{"formula": "chalcopyrite CuBSe₂", "case": "Be(B) center", "xc": "the study of a defect (r2SCAN, against HSE06's band edges)", "dopant formation energy at mid-gap [eV]": -0.69}
{"formula": "Ca2Ge7O16", "sg": "P-4b2", "case": "Ga on Ge's site", "xc": "the study of a defect (r2SCAN, against HSE06's band edges, with one trapped carrier's self-interaction removed)", "dopant formation energy at mid-gap [eV]": 1.07}
{"formula": "orthorhombic Ta₂Bi₂SrO₉", "sg": "Cmc2₁, No. 36", "case": "Zr(Ta) center", "xc": "the study of a defect (r2SCAN, against HSE06's band edges)", "dopant formation energy at mid-gap [eV]": 0.21}
{"formula": "Ruddlesden-Popper Ba2ZrO4", "sg": "I4/mmm", "case": "K on Ba's site", "xc": "the study of a defect (r2SCAN, against HSE06's band edges, with one trapped carrier's self-interaction removed)", "dopant formation energy at mid-gap [eV]": -0.46}